DFT results

- gaseous [In(NCO)3]2: PBE0-D3(BJ) magnitude of the dipole moment 0.94 D, HOMO energy, E$_{HOMO}$ -8.98 eV, computed frontier orbital energy gap 6.36 eV, zero-point vibrational energy (ZPVE) 211.5 kJ/mol, S°(298 K) 720 J/(mol K), harmonic wavenumber of the strongest infrared band 2326 1/cm
- gaseous ZnEt(NCO), name: ethyl(isocyanato)zinc: ωB97M-V//ωB97X-D3(BJ) Zn 4s AO contribution to the excess-electron MO (optimized anion) 46 %, C 2p AO contribution to the excess-electron MO (optimized anion) 14 %, C 2s AO contribution to the excess-electron MO (optimized anion) 5 %, proportion of the added electron's orbital lying outside the occupied shells of the free atoms at the optimized anion geometry 28 %, root-mean-square (RMS) radius of the orbital occupied by the extra electron in the geometry-optimized anion 2.3 angstrom